| crystal | method | remark | solute segregation energy from the preferred site in bulk tungsten (negative for binding) [eV] |
|---|---|---|---|
| O diffusion along the Σ9 (114)[1-10] symmetric tilt grain boundary in bcc W | PBEsol | the same calculation in r2SCAN missed its lab check | -2.97 |